First-principles data

## FeSeCl₇ (space group P1)
r2SCAN+rVV10 results
largest atomic moment: 3.74 μB
magnetisation: 0.00 T
lead of parallel spins over the best other order: -3 meV per magnetic atom

## NiMn₂WO₆ (space group R3)
r2SCAN+U results
largest atomic moment: 4.15 μB
magnetisation: 0.00 T
lead of parallel spins over the best other order: -29 meV per magnetic atom

## PaAu₂ (space group P6/mmm)
r2SCAN meta-GGA results
largest atomic moment: 0.89 μB
magnetisation: 0.00 T
size of the spin polarisation at Fermi level: 0.0 %
lead of parallel spins over the best other order: -10 meV per magnetic atom

## CsMnVS₄ (space group I4̄)
r2SCAN meta-GGA results
largest atomic moment: 3.97 μB
magnetisation: 0.00 T
lead of parallel spins over the best other order: -5.1 meV per magnetic atom

## RbMnI₃ (space group P6₃/mmc)
r2SCAN+U results
largest atomic moment: 4.61 μB
magnetisation: 0.00 T
lead of parallel spins over the best other order: -20 meV per magnetic atom

## CsCrCl₃ (space group C222₁)
r2SCAN+rVV10 results
largest atomic moment: 3.43 μB
magnetisation: 0.00 T
lead of parallel spins over the best other order: -21 meV per magnetic atom
experimental value: CsCrCl3 (phase not stated): ordered moment = 3.2 μB (for Cr, neutron diffraction)

## Cr₃F₈ (space group P1̄)
r2SCAN+U results
largest atomic moment: 3.05 μB
magnetisation: 0.33 T
lead of parallel spins over the best other order: -2 meV per magnetic atom

## YFe4Si2 (space group Pnnm)
r2SCAN meta-GGA results
largest atomic moment: 2.58 μB
magnetisation: 1.07 T
size of the spin polarisation at Fermi level: 24 %
lead of parallel spins over the best other order: 7 meV per magnetic atom

## TiTaO4 (space group C2/m)
r2SCAN+U results
largest atomic moment: 0.68 μB
magnetisation: 0.00 T
lead of parallel spins over the best other order: -5 meV per magnetic atom

## CsMn₄As₃ (space group P4/mmm)
r2SCAN+rVV10 results
largest atomic moment: 3.96 μB
magnetisation: 0.00 T
lead of parallel spins over the best other order: -393 meV per magnetic atom

## Tc₃O₈Cl₂ (space group C2/m)
r2SCAN+rVV10 results
largest atomic moment: 1.50 μB
magnetisation: 0.00 T
lead of parallel spins over the best other order: -39 meV per magnetic atom

## Cs₄FeO₃ (space group P1̄)
r2SCAN+rVV10 results
largest atomic moment: 3.11 μB
magnetisation: 0.00 T
lead of parallel spins over the best other order: -3 meV per magnetic atom

## Mn₂Au₃ (space group I4/mmm)
r2SCAN meta-GGA results
largest atomic moment: 4.20 μB
magnetisation: 0.00 T
size of the spin polarisation at Fermi level: 0.0 %
lead of parallel spins over the best other order: -90 meV per magnetic atom

## Fe(OH)2F (space group Cc)
r2SCAN+U results
largest atomic moment: 4.02 μB
magnetisation: 0.00 T
lead of parallel spins over the best other order: -138 meV per magnetic atom

## CeIr₂GaSi (space group P4/nmm)
DFT (PBE) results
largest atomic moment: 0.41 μB
magnetisation: 0.00 T
size of the spin polarisation at Fermi level: 0.0 %
lead of parallel spins over the best other order: -0.6 meV per magnetic atom

## CoThBr₆ (space group R3̄)
r2SCAN+U results
largest atomic moment: 2.69 μB
magnetisation: 0.00 T
lead of parallel spins over the best other order: -1 meV per magnetic atom